Calculated properties

formula & space group & system & method & remark & result \\
\hline
Al$_{6}$Te$_{3}$SeS$_{2}$ & - & 2D sheet & DFT-r2SCAN & doubtful & ionisation energy 5.71 eV \\
trigonal Pb$_{3}$Si$_{5}$C$_{4}$Ge$_{4}$ & P3m1 & 5 GPa & optB88-vdW & - & DOS within ~0.4 eV of E$_{F}$ 0.166 states/eV per atom \\